First-principles data

r²SCAN+SOC predicts that NbZrInC (space group P-3m1) has a density of states within about 0.2 eV of the Fermi level of 0.313 states/eV per atom.
r²SCAN predicts that NbF4 (space group I4/mmm) (+3% biaxial strain in the (001) plane) (remark: doubtful: the average over energy may be far from the value at the Fermi level itself, and can even change the other way) has a density of states within about 0.2 eV of the Fermi level of 0.358 states/eV per atom.
PBEsol gives Nb4W (space group I4/m) a density of states within about 0.2 eV of the Fermi level of 1.137 states/eV per atom.
LAK predicts that TaPt3 (space group Pm-3m) (+2% biaxial strain in the (110) plane) has a density of states within about 0.2 eV of the Fermi level of 1.135 states/eV per atom and a mean Fermi velocity of 2.638 10⁵ m/s.
MS-B86bl predicts that PdPtZnTe6 (space group P312) has a density of states within about 0.2 eV of the Fermi level of 0.461 states/eV per atom.
r²SCAN gives Sc2SiSe (space group R-3m) (+1.5% uniaxial strain along [11-20]) a density of states within about 0.2 eV of the Fermi level of 0.177 states/eV per atom, a mean Fermi velocity of 5.478 10⁵ m/s, an energy relative to the unstrained cell of 1.426 meV/atom and a uniaxial stress, positive in tension of 1.549 GPa.
HSE06 predicts that Zr8Cr (space group I4/mmm) has a density of states within about 0.2 eV of the Fermi level of 1.070 states/eV per atom.
HSE06 gives La2Pt4Al3Si (space group P-4m2) a density of states within about 0.2 eV of the Fermi level of 0.461 states/eV per atom.
LDA gives Mo2Al3 (space group I4/mmm) (-1.2% biaxial strain in the (001) plane) a density of states within about 0.2 eV of the Fermi level of 0.549 states/eV per atom.
AM05 predicts that Hf3B2N (space group P-3m1) (+2.4% uniaxial strain along [0001]) has a density of states within about 0.2 eV of the Fermi level of 0.343 states/eV per atom.
LDA gives PtTiGeSi (space group P4mm) a density of states within about 0.2 eV of the Fermi level of 0.704 states/eV per atom and a mean Fermi velocity of 4.039 10⁵ m/s.
HSE06 gives Y5P4Sb (space group R-3m) (-4.5% biaxial strain in the (10-10) plane) a density of states within about 0.2 eV of the Fermi level of 0.122 states/eV per atom.